DFT results

Calculations on Nb5Ni (space group Cmmm, no. 65) (-2% strain applied along the [001] axis) with PBEsol+DMFT yield a maximum PM-phase persistent d-shell moment of 0.139 μB, a largest instantaneous d-shell magnetic moment of 1.749 μB and a mass enhancement m*/m of 1.171.

Calculations on V4W3 (space group I4/mmm, no. 139) (strained +3.6% in shear between [110] and [001]) with PBEsol+DMFT yield a maximum PM-phase persistent d-shell moment of 0.203 μB, a largest instantaneous d-shell magnetic moment of 1.847 μB and a mass enhancement m*/m of 1.185.

Calculations on FeGaY (space group P4/nmm, no. 129) with PBEsol+DMFT yield a maximum PM-phase persistent d-shell moment of 0.505 μB, a largest instantaneous d-shell magnetic moment of 1.824 μB and a mass enhancement m*/m of 1.389.

Calculations on TaMnPd6 (space group P4/mmm) with PBEsol+DMFT yield a maximum PM-phase persistent d-shell moment of 4.120 μB and a largest instantaneous d-shell magnetic moment of 4.190 μB.

Calculations on rock-salt CTi with PBEsol+DMFT yield a maximum PM-phase persistent d-shell moment of 0.037 μB, a largest instantaneous d-shell magnetic moment of 1.484 μB and a mass enhancement m*/m of 1.037.

With PBEsol+DMFT, we obtain for Li2MnSiSe4 (space group I-42m) (+1.5% biaxial strain in the (001) plane) a maximum PM-phase persistent d-shell moment of 4.838 μB and a largest instantaneous d-shell magnetic moment of 4.855 μB.

With PBEsol+DMFT, we obtain for Ca2MoO4 (space group I4/mmm, no. 139) a maximum PM-phase persistent d-shell moment of 0.708 μB, a largest instantaneous d-shell magnetic moment of 1.796 μB and a mass enhancement m*/m of 1.795.

With PBEsol+DMFT, we obtain for Fe2NiSn3 (space group Cmmm, no. 65) a maximum PM-phase persistent d-shell moment of 1.371 μB, a largest instantaneous d-shell magnetic moment of 2.116 μB and a mass enhancement m*/m of 3.386.

Calculations on Mn2O6TiZn (space group R3, no. 146) (+0.75% biaxial strain parallel to (0001)) with PBEsol+DMFT yield a maximum PM-phase persistent d-shell moment of 4.785 μB and a largest instantaneous d-shell magnetic moment of 4.808 μB.

Calculations on CrFe5Si2 (space group I4/mmm) with PBEsol+DMFT yield a maximum PM-phase persistent d-shell moment of 1.592 μB, a largest instantaneous d-shell magnetic moment of 2.257 μB and a mass enhancement m*/m of 2.216.

With PBEsol+DMFT, we obtain for LaOsRuSi2 (space group I-4m2, no. 119) a maximum PM-phase persistent d-shell moment of 0.024 μB, a largest instantaneous d-shell magnetic moment of 1.429 μB and a mass enhancement m*/m of 1.037.

Calculations on Ir4Pd5 (space group I4/mmm) with PBEsol+DMFT yield a maximum PM-phase persistent d-shell moment of 0.058 μB, a largest instantaneous d-shell magnetic moment of 0.742 μB and a mass enhancement m*/m of 1.035.

With PBEsol+DMFT, we obtain for C8Cr2Sr3 (space group R-3m, no. 166) a maximum PM-phase persistent d-shell moment of 0.473 μB, a largest instantaneous d-shell magnetic moment of 1.893 μB and a mass enhancement m*/m of 1.289.

With PBEsol+DMFT, we obtain for Sc3Ru2Pt (space group P4/mmm) a maximum PM-phase persistent d-shell moment of 0.053 μB, a largest instantaneous d-shell magnetic moment of 1.421 μB and a mass enhancement m*/m of 1.049.

Calculations on Au3Cr (space group Pm-3m, no. 221) with PBEsol+DMFT yield a maximum PM-phase persistent d-shell moment of 4.486 μB and a largest instantaneous d-shell magnetic moment of 4.547 μB.

With PBEsol+DMFT, we obtain for GaMn (space group I-4m2, no. 119) (remark: not the ground state) a maximum PM-phase persistent d-shell moment of 2.640 μB and a largest instantaneous d-shell magnetic moment of 3.027 μB.

With PBEsol+DMFT, we obtain for RhSn2 (space group I4/mcm) a maximum PM-phase persistent d-shell moment of 0.037 μB, a largest instantaneous d-shell magnetic moment of 1.155 μB and a mass enhancement m*/m of 1.060.

Calculations on Al2Fe4Ni (space group R-3m, no. 166) (under 2 GPa pressure) with PBEsol+DMFT yield a maximum PM-phase persistent d-shell moment of 1.870 μB and a largest instantaneous d-shell magnetic moment of 2.359 μB.

With PBEsol+DMFT, we obtain for Fe2Pd5Ni2Si (space group P4/mmm) a maximum PM-phase persistent d-shell moment of 2.779 μB and a largest instantaneous d-shell magnetic moment of 2.914 μB.

Calculations on MnO6Sr2W (space group P21/c, no. 14) (+2.4% biaxial strain parallel to (100)) with PBEsol+DMFT (remark: not the ground state) yield a maximum PM-phase persistent d-shell moment of 4.817 μB and a largest instantaneous d-shell magnetic moment of 4.835 μB.

Calculations on SrCo2SiGe (space group I4mm) (on the lattice of SrRh2SiGe) with PBEsol+DMFT yield a maximum PM-phase persistent d-shell moment of 0.283 μB, a largest instantaneous d-shell magnetic moment of 1.401 μB and a mass enhancement m*/m of 1.511.

With PBEsol+DMFT, we obtain for CoLiN (space group Pmn21, no. 31) (+4.5% biaxial strain parallel to (010)) a maximum PM-phase persistent d-shell moment of 0.361 μB, a largest instantaneous d-shell magnetic moment of 1.621 μB and a mass enhancement m*/m of 1.555.

Calculations on Hf2Nb3CrN6 (space group P3m1) with PBEsol+DMFT yield a maximum PM-phase persistent d-shell moment of 1.950 μB and a largest instantaneous d-shell magnetic moment of 2.480 μB.

With PBEsol+DMFT, we obtain for Co3Mn2Ni3Pt4 (space group P2/m, no. 10) a maximum PM-phase persistent d-shell moment of 3.624 μB and a largest instantaneous d-shell magnetic moment of 3.772 μB.

Calculations on CuMn2Ni5 (space group I4/mmm, no. 139) with PBEsol+DMFT yield a maximum PM-phase persistent d-shell moment of 3.494 μB and a largest instantaneous d-shell magnetic moment of 3.658 μB.

With PBEsol+DMFT, we obtain for CuCo3Al2 (space group P4/mmm) (on the lattice of TiCo3Al2) a maximum PM-phase persistent d-shell moment of 0.430 μB, a largest instantaneous d-shell magnetic moment of 1.452 μB and a mass enhancement m*/m of 1.747.

With PBEsol+DMFT, we obtain for Fe3Ni4Pt (space group C2/m, no. 12) a maximum PM-phase persistent d-shell moment of 2.343 μB and a largest instantaneous d-shell magnetic moment of 2.648 μB.

With PBEsol+DMFT, we obtain for NbScZr6 (space group P-6m2, no. 187) a maximum PM-phase persistent d-shell moment of 0.184 μB, a largest instantaneous d-shell magnetic moment of 1.805 μB and a mass enhancement m*/m of 1.034.

With PBEsol+DMFT, we obtain for PdF2-type F2Ni a maximum PM-phase persistent d-shell moment of 1.935 μB and a largest instantaneous d-shell magnetic moment of 1.952 μB.

Calculations on Co3N (space group P6322) (-0.8% biaxial strain in the (10-10) plane) with PBEsol+DMFT yield a maximum PM-phase persistent d-shell moment of 0.494 μB, a largest instantaneous d-shell magnetic moment of 1.548 μB and a mass enhancement m*/m of 2.027.

Calculations on BeFe2Si (space group Fm-3m, no. 225) with PBEsol+DMFT yield a maximum PM-phase persistent d-shell moment of 0.361 μB, a largest instantaneous d-shell magnetic moment of 1.637 μB and a mass enhancement m*/m of 1.496.

With PBEsol+DMFT, we obtain for CaNb2O5 (space group Pmmn, no. 59) a maximum PM-phase persistent d-shell moment of 0.000 μB and a largest instantaneous d-shell magnetic moment of 1.460 μB.